| Crystal | Symmetry | Case | Method | Remark | Result |
|---|---|---|---|---|---|
| BaSnF4 | P4/nmm | - | HSE06@PBE | - | theoretical largest gap near E$_{F}$ 4.364 eV; theoretical energy gap between occupied and unoccupied states 4.364 eV |
| Ge$_{2}$SiN$_{4}$ | Pm | neutral germanium self-interstitial, 28 atoms/cell | HSE06@PBE | - | theoretical largest gap near E$_{F}$ 2.512 eV; theoretical energy gap between occupied and unoccupied states 2.512 eV |
| GaTe | - | sheet | r²SCAN+D3(BJ) | - | theoretical largest gap near E$_{F}$ 1.794 eV; theoretical energy gap between occupied and unoccupied states 1.794 eV |
| Ge5Si7 | P1 | Ga substituting for Ge (site 5 of 5), 1 in 10 | r²SCAN | - | theoretical largest gap near E$_{F}$ 0.560 eV; theoretical energy gap between occupied and unoccupied states 0.000 eV |
| monoclinic Bi2TiMoO8 | No. 5 | - | HSE | - | theoretical largest gap near E$_{F}$ 2.829 eV; theoretical energy gap between occupied and unoccupied states 2.829 eV |
| Pb2ZrTiO6 | Pmm2 | neutral Zr-on-Pb antisite, 30-atom cell | PBE0 | - | theoretical largest gap near E$_{F}$ 2.958 eV; theoretical energy gap between occupied and unoccupied states 1.103 eV; largest local spin magnetic moment μ$_{spin}$ 0.553 Bohr magnetons |
| ScInN$_{2}$ | P$\bar{3}$m1 | - | LDA | - | theoretical largest gap near E$_{F}$ 0.569 eV; theoretical energy gap between occupied and unoccupied states 0.569 eV |
| NaAuF$_{4}$ | I4/mcm | tin incorporated on the gold sublattice, 1 out of 4 | LDA | doubtful | theoretical largest gap near E$_{F}$ 0.886 eV |